Calculated properties

LDA on r2SCAN+rVV10 geometries predicts that a freestanding anatase-phase (I41/amd) TiO2 nanosheet with (100) faces and 8 cation layers (2×1 slab, +3 O (as peroxide) per surface per 72 Å² cell) (remark: not checked against measurements; these methods wrongly put other TiO2 phases below rutile) has an energy with respect to bulk rutile (P42/mnm) and gas-phase O2 at 0 K of 259.2 meV per cation and an energy of the parent bulk crystal relative to bulk rutile (P42/mnm) of -35.8 meV per cation.